MGGAC run on monoclinic Ca2La2O2S3 [C2/m] finished: calculated minimum direct band gap = 2.991 eV
r²SCAN-L run on cubic TiRuRhSn intermetallic [F-43m] finished: atomic volume = 15.7 Å³ per atom
r2SCAN run on monoclinic barium strontium lutetium selenide (BaSrLu2Se6) [Cm] (remark: without LO-TO splitting) finished: ω_max(Γ) = 223 1/cm
B3PW91 run on Be2HgZnTe4 [P3m1] finished: calculated minimum direct band gap = 1.889 eV
HSE06 run on tetragonal Nb2Au intermetallic [I4/mcm] finished: near-Fermi-level density of states (DOS, window half-width ≈ 0.2 eV) = 0.667 states/eV per atom
HISS+SOC run on trigonal ZrTaSeTe3 [P3m1] finished: calculated energy gap = 0.00 eV
PBE0 run on cubic francium molybdenum copper iodide (Fr2MoCuI6) [Fm-3m] (remark: not the ground state; doubtful: the step to a band edge, which was taken from another method's bands, may not hold here) finished: calculated energy gap = 2.12 eV
vdW-DF3-opt2 run on cubic zinc zirconium oxide (Zn2ZrO4) [Fd-3m] (remark: doubtful) finished: orientationally averaged effective hole mass (harmonic average) = 1.274 m_0
HSE06 run on orthorhombic Ag2In3Sn intermetallic [Fmm2] (remark: doubtful) finished: alloy formation enthalpy from the I4/mcm parent compounds AgIn2 and AgSn2 = -8.503 meV/atom
HSE06+D3(BJ) run on triclinic HfZrTiTe5S [P1] finished: near-Fermi-level density of states (DOS, window half-width ≈ 0.4 eV) = 0.227 states/eV per atom, alloy formation enthalpy from the P312 parent compounds HfZrTiS6 and HfZrTiTe6 = 19.45 meV/atom
LDA run on orthorhombic tungsten molybdenum carbide (W3MoC4) [Amm2] finished: atomic volume = 10.2 Å³ per atom
LDA run on cubic Au3Rh intermetallic [Pm-3m] finished: Poisson's ratio ν_H in the Hill approximation = 0.427, polycrystalline longitudinal sound velocity = 3.728 km/s, transverse sound velocity v_t of the polycrystalline aggregate = 1.329 km/s, elastic-constant Debye temperature T_D = 178.9 K